First-principles data

| Crystal | Case | Functional | Remark | Surface-normal component of the infrared intensity per cell [km/mol] |
|---|---|---|---|---|
| alpha-cristobalite SiO2 (101) surface carrying 4.9 × 10¹⁴ single silanols/cm² | band of the Si-O stretch of OH bonded to Si (mixed with the bend of OH bonded to Si; motion of the slab's own bonds; 5 modes per cell) at the reacting site before the step O-H* + Si(nPr)Cl3 → O-Si(nPr)Cl2* + HCl, supercell cross-section 1.6 nm² | r2SCAN+rVV10 | not checked against measurements | 370 |